DFT results

rev-vdW-DF2 gives atomic H adsorbed on Al-terminated RuAl(100) precovered with 20.5 H per nm² (supercell area of 1.07 nm²) (remark: this method missed its lab check on clean surfaces) an E_f [reference species: H₂(g)] of -0.09 eV and a ΔE_ads relative to the clean surface (positive = weaker adsorption) of 0.11 eV. optB88-vdW//rev-vdW-DF2 predicts that Mo(HCl)(NH₂)Cl₄ on β-Mo₂N(001) with both Mo and N atoms in the terminating layer (remark: the same calculation in rev-vdW-DF2 missed its lab check; some starts fell apart, so it may be short-lived) has a formation energy ΔEf with respect to solid molybdenum and gaseous HCl, NH₃ and H₂ of -5.76 eV. HSE predicts that O_i in a-In-Zn-O (In:Zn = 1:3) (site in which it sits as a peroxide ion with charge 0, one O having Zn neighbours at 1.98, 2.00 Å and the other Zn at 1.99 Å plus In at 2.14 Å, Fermi level at E_CBM, μ_O = ½E_tot(O₂)) (remark: a learned potential made the glass; not checked against measurements, and a related check on crystals missed; one site in one model) has an energy required to form the defect in charge state 0 of 0.81 eV. r2SCAN+rVV10//rev-vdW-DF2 gives SiF₃ on the Si-terminated tetragonal WSi₂(112) surface at an initial F coverage of 9.6 atoms/nm² (supercell area of 1.24 nm²) (remark: the same calculation in rev-vdW-DF2 missed its lab check on clean surfaces; the surface itself rearranges; the layer rearranges into a higher form than its reference, and a lower one may exist; an adsorbed state may be short-lived; may include a further rebuilding of the surface) a formation energy relative to HF(g), SiH₄(g) and H₂(g) of -3.95 eV and a ΔE_ads relative to the clean surface (positive = weaker adsorption) of 1.04 eV. r2SCAN+rVV10//rev-vdW-DF2 gives CCCHCHCC on the Si/Ti-terminated (0001) surface of Ti₅Si₃ (remark: the same calculation in rev-vdW-DF2 missed its lab check; run without spin, with rev-vdW-DF2's change with spin added; the program warned about an electronic state) a formation energy ΔEf with respect to gaseous CH₄ and H₂ of 7.45 eV. HSE06 (relaxed in HSE06) predicts that interstitial O in amorphous In-Ga-Zn oxide (In:Ga:Zn = 1:3:6) (mean over sites, Fermi level at the conduction band minimum, against ½O2) (remark: a learned potential made the glass; not checked against measurements, and a related check on crystals missed) has an energy required to form the defect in charge state -1 of 0.12 eV. HSE predicts that N on O's site near the interface of amorphous Al2O3 on amorphous InGa3Zn2O8 (0.7 Å into the amorphous Al2O3 from interface 1, at a site bonded to 3 Al, Fermi level at the VBM of amorphous InGa3Zn2O8, against N2 molecules and O2 molecules) (remark: one site in one model; not checked against measurements) has a formation energy of the 0 charge state of 5.22 eV and a formation energy of the -1 charge state of 7.35 eV. RPBE//rev-vdW-DF2 predicts that CH3COH adsorbed on Pt(111) (remark: the same calculation in rev-vdW-DF2 missed its lab check) has a formation energy relative to CH₄(g), H₂O(g) and H₂(g) of 2.21 eV. r2SCAN+rVV10//rev-vdW-DF2 predicts that AlH2Cp adsorbed on Al-terminated Ni2Al3(10-11) (remark: the same calculation in rev-vdW-DF2 missed its lab check; an adsorbate's ring lies on the surface, and has nearly left its metal) has a formation energy (against AlH2Cp(g)) of -2.65 eV and an E_form (ref. Al(s), CH₄(g), H₂(g)) of 4.76 eV. r2SCAN+rVV10//rev-vdW-DF2 predicts that COOH* on Ru(10-15) bearing 2.4 pre-adsorbed N,N′-dimethylacetamidinate (Me-amd) ligands per nm² (1.69 nm² cell, Me-amd: N,N'-dimethylacetamidinate) (remark: the same calculation in rev-vdW-DF2 missed its lab check on clean surfaces) has a formation energy relative to H₂O(g), CH₄(g) and H₂(g) of 0.81 eV. r2SCAN+rVV10//rev-vdW-DF2 predicts that HCOO on Mo(321) with 7.2 preadsorbed Cl atoms per nm² (supercell area of 1.11 nm²) (remark: the same calculation in rev-vdW-DF2 missed its lab check on clean surfaces) has a formation energy relative to H₂O(g), CH₄(g) and H₂(g) of 0.80 eV and a ΔE_ads relative to the clean surface (positive = weaker adsorption) of 1.19 eV. RPBE//rev-vdW-DF2 predicts that C₂H₅ on Rh(111) with 9.9 preadsorbed F atoms per nm² (supercell area of 1.01 nm²) (remark: the same calculation in rev-vdW-DF2 missed its lab check on clean surfaces) has a formation energy ΔEf with respect to gaseous CH₄ and H₂ of 2.08 eV and a ΔE_ads relative to the clean surface (positive = weaker adsorption) of 0.34 eV. r2SCAN+rVV10//rev-vdW-DF2 gives the SiH₃SiHSiH₃ adsorbate on the Si termination of TaSi₂(10-12) with an existing N(CH₃)₂ adlayer (3.9 N(CH₃)₂ nm⁻²) (supercell area of 1.53 nm²) (remark: the same calculation in rev-vdW-DF2 missed its lab check on clean surfaces; the layer rearranges into a higher form than its reference, and a lower one may exist; an adsorbed state may be short-lived) a formation energy ΔEf with respect to gaseous SiH₄ and H₂ of -0.69 eV. r2SCAN+rVV10//rev-vdW-DF2 gives CCCH2CH2CO adsorbed on Ir(100) (remark: the same calculation in rev-vdW-DF2 missed its lab check) a formation energy relative to CH₄(g), H₂O(g) and H₂(g) of 4.25 eV. HSE06 (relaxed in HSE06) gives oxygen interstitial (O_i) in amorphous InGaZnO₄ (at a site where it rests at charge 0 as a peroxide ion, with O bonded to Ga at 2.04 Å, Zn at 2.16 Å, In at 2.27 Å, and O bonded to Ga at 2.06 Å, Ga at 2.15 Å, In at 2.42 Å, Fermi level at the conduction band minimum, against ½O2) (remark: a learned potential made the glass; not checked against measurements, and a related check on crystals missed; one site in one model; includes a lasting rearrangement of the glass) an energy required to form the defect in charge state -2 of -1.24 eV. rev-vdW-DF2 gives Al(Me-amd)(CH3) adsorbed on Al/Cu-terminated η2-CuAl(001) (axes b < c < a) (Me-amd: N,N'-dimethylacetamidinate) (remark: this method missed its lab check) a formation energy ΔEf with respect to solid aluminum and gaseous CH₄, NH₃ and H₂ of 1.92 eV.